DFT results

ordered GeTe₀.₅Se₀.₅, 2D sheet, +2% uniaxial strain along a shortest lattice vector, other dimensions held | DFT-PBE | mean distance to the nearest neighbour 2.625 Å | height between the outermost atoms 2.803 Å | shortest distance from Se to its first shell of neighbours 2.524 Å | longest distance from Se to its first shell of neighbours 2.705 Å
tetragonal Nb₄N₃, -3.6% biaxial strain in the (001) plane, other dimensions held | DFT-PBEsol | computed band gap 0.0 eV; vs measured: unstrained Nb4N3 (tetragonal, I4/mmm): band gap 0 eV (a metal, no gap)
Cr₂PI (Pmn2₁, No. 31) | DFT (LDA) (remark: doubtful: it includes the strain energy of another functional's geometry) | formation energy 0.0 eV per atom
CaIrSi3 (I4mm) | DFT-PBE | volume 18 Å³ per atom
ordered In₀.₅Ga₀.₅Te (I222, No. 23), -4.5% biaxial strain in the (001) plane, other dimensions held | PET-MAD-S 1.6 (machine-learned potential) | lowest optical phonon at the zone centre (negative if imaginary) -45.33 cm⁻¹
MgGeI₄, 2D sheet | DFT-PBEsol | electron affinity 3.4 eV
zeta′-Au₅Sn | DFT-PBE | density of states within about 0.2 eV of the Fermi level 0.289 states/eV per atom
NiFe (P4mm, No. 99) | DFT (LDA) | density of states within about 0.2 eV of the Fermi level 0.817 states/eV per atom | spin polarisation near the Fermi level -3.18 % | largest spin moment on one atom 2.382 μB; vs measured: Fe0.5Ni0.5 (alloy, Fm-3m): ordered moment 2.6 μB (for Fe, neutron diffraction and magnetometry)
antiperovskite Ti₃InC | DFT-PBE | volume 15 Å³ per atom
TaZrS₄ (P2/m, No. 10) | PBE+D3(BJ) | volume 20 Å³ per atom
CuAu-ordered Ga₀.₅Al₀.₅N, +1.5% biaxial strain in the (110) plane | DFT-PBEsol | lattice constant a 3.140 Å | lattice constant c 4.489 Å | density 4.683 g/cm³ | mean distance to the nearest neighbour 1.917 Å | shortest distance from N to its first shell of neighbours 1.904 Å | longest distance from N to its first shell of neighbours 1.956 Å
ZrCr₂N₃ (I4/mmm, No. 139) | DFT-r2SCAN (remark: not the ground state) | magnetic moment 1.0 μB per atom